We ran HSE06-D3(BJ) on r2SCAN+rVV10 geometries on a bilayer of α-In2Se3-type In2Te3 (fourfold side down) on α-In2Se3-type In2Te3 (fourfold side up) in AcBbA CbBaC stacking (anion positions in capital letters, lowest atomic plane first) (remark: not checked against measurements; sensitive to the layer spacing, which this method didn't relax) and found that its energy relative to AcBbA BaAcB stacking is -20.79 meV per unit cell.